amorphous SiO2 with 4.1 OH per nm², band of the Hf-Cl stretch of Cl bonded to Hf (one mode per cell) at the reacting site before the step (O)2HfCl2* + H2O → (O)2HfCl(OH)* + HCl (earlier: HfCl4 binds at O-H and loses Cl as HCl, then the grafted group loses Cl as HCl to another O-H), 1.5 nm² cell by DFT-PBEsol (remark: not checked against measurements; one small patch, and a learned potential made the glass; less sure, as it couples to atoms that were held) -> IR intensity per cell with the field normal to the surface 43 km/mol
a-InGaZnO₄ surface at a coverage of 6.9 OH/nm², band of the O-H stretch of weakly hydrogen-bonded OH bonded to Ga and In (one mode per cell) at the reacting site before the step O-H* + O-SiH3* → (O)2SiH2* + H2 (earlier: SiH3(NiPr2) binds at O-H and loses NiPr2 as HNiPr2), 1.2 nm² surface cell by DFT-PBEsol (remark: not checked against measurements; one small patch, and a learned potential made the glass; rough, from few k-points) -> integrated IR absorption intensity per cell, summed over both in-plane polarisations 460 km/mol
uncovered (110) face of molybdenum, band of the antisymmetric deformation of CH3 bonded to C (2 modes per cell) at the reacting site after the step EtSH → SEt* + H* (EtSH dissociates at a bond to H), 1.1 nm² surface cell by r²SCAN+rVV10 (remark: not checked against measurements; the product may have lower forms) -> IR intensity per cell with the field normal to the surface 3.3 km/mol
β-Si₃N₄(0001) functionalized with NH₂ at 6.0/nm² and NH at 6.0/nm², band of the antisymmetric Si-N stretch of NH bonded to two Si (one mode per cell) at the reacting site before the step N-H* + HfCl4 → N-HfCl3* + HCl, 1.5 nm² surface cell by rev-vdW-DF2 (remark: not checked against measurements; less sure, as it couples to atoms that were held) -> IR intensity per cell with the field normal to the surface 2.4 km/mol
p(2×2) asymmetric-dimer phase of bare Si(100), band of the C-H stretch of CH3 bonded to N (mixed with the antisymmetric C-H stretch of CH3 bonded to N; the higher in wavenumber of 2 such; one mode per cell) at the reacting site after the step HfCp(NMe2)3 → Hf(C5H5)(NMe2)2* + NMe2*, 1.2 nm² surface cell by DFT-PBEsol (remark: not checked against measurements; the product may have lower forms; rough, from few k-points) -> integrated IR absorption intensity per cell, summed over both in-plane polarisations 71 km/mol
uncovered (0001) face of ruthenium, band of the antisymmetric deformation of CH3 bonded to three Ru (2 modes per cell) at the reacting site after the step OMe* → O* + CH3* (earlier: OMe is adsorbed alone), 1.0 nm² surface cell by r²SCAN+rVV10 (remark: not checked against measurements; the product may have lower forms) -> IR intensity per cell with the field normal to the surface 0.0 km/mol
Ir(111) with 0.25 ML of O in fcc hollows, (2×2), band of the antisymmetric Ru-C stretch of CH bonded to two C and Ru (mixed with the symmetric Ir-C stretch of CH bonded to two C and Ir; skeletal bend at CH bonded to two C and Ru; 2 modes per cell) at the reacting site after the step RuCp2 → Ru(C5H5)* + C5H5*, 1.0 nm² surface cell by rev-vdW-DF2 (remark: not checked against measurements; the product may have lower forms) -> IR intensity per cell with the field normal to the surface 1.1 km/mol
(1̄11) facet of monoclinic HfO₂ hydroxylated to 2.3 terminal and 2.3 bridging OH sites per nm², band of the twist of CH2 bonded to Al and C (mixed with the rock of CH3 bonded to C; one mode per cell) at the reacting site after the step O-H* + AlEt3 → O-AlEt2* + C2H6, 1.3 nm² surface cell by DFT-PBEsol (remark: not checked against measurements; the product may have lower forms; rough, from few k-points) -> integrated IR absorption intensity per cell, summed over both in-plane polarisations 2.8 km/mol